* CoNi3Al4 (Im-3m): DFT (r2SCAN) mean atomic volume 12 Å³/atom
* PtZrIrS5 (platinum zirconium iridium sulfide) (P2_1/m): r²SCAN+rVV10 mean atomic volume 20 Å³/atom